First-principles data

Calculations on Bi₂Te₂S [C2/m] with r2SCAN+D3(BJ) yield a Hill shear modulus of 18.99 GPa, a Hill-averaged Young's modulus of 47.26 GPa and a Poisson's ratio (Voigt–Reuss–Hill average) of 0.244. Calculations on the (110) surface of PtGaGe [F-43m] (4.2 Å film) with LDA (remark: doubtful: it includes the strain energy of another functional's geometry) yield a γ_surf of 1.24 J m⁻².